Computed values

DFT (PBEsol) predicts that Ga substituting for Pb in PbF2 (Immm) (under +1.6% of biaxial strain in the (110) plane, 1 in 8) (remark: doubtful) has a net spin moment of the cell of 1 μB.
DFT (PBE) predicts that N_O (site 2 of 2) in GeSiO4 (#20) (1 out of 16) has a net spin moment of the cell of 1 μB.
DFT (PBEsol) gives Ge_P in AlPS4 (#82) (x_Ge = 20%) (remark: doubtful: the moment doesn't fit the electron count, so bands are partly filled on this k-mesh) a net spin moment of the cell of 0.675 μB and a largest spin moment on one atom of 0.048 μB.
DFT (r2SCAN) gives neutral V_Si (site 1 of 2) in GeSi3O8 (#65) (24-atom supercell) a net spin moment of the cell of 3.97 μB and a largest spin moment on one atom of 0.495 μB.
DFT (PBE) predicts that Ge_As (next to 4 B) in Al4B4Sb5As3 (#156) (1 out of 9) (remark: doubtful) has a net spin moment of the cell of 0.226 μB and a largest spin moment on one atom of 0.023 μB.
DFT-LDA gives neutral V_In in InSb-I (32-atom supercell) (remark: doubtful) a net spin moment of the cell of 0.000 μB and a largest spin moment on one atom of 0.000 μB.
HSEsol predicts that Se substituting for As in wurtzite AlAs (P63mc) (1 in 18) (remark: doubtful) has a net spin moment of the cell of 1 μB.
PW91 predicts that N_O in Ag2PbO2 (silver lead oxide) (#15) (x_N = 25%) (remark: doubtful: the moment doesn't fit the electron count, so bands are partly filled on this k-mesh) has a net spin moment of the cell of 0.811 μB and a largest spin moment on one atom of 0.389 μB.